1. delta-Al(OH)3: r²SCAN hole effective mass along a 4.2 mₑ, m*_h,b 17 mₑ, c-axis hole mass m_h,c 20 mₑ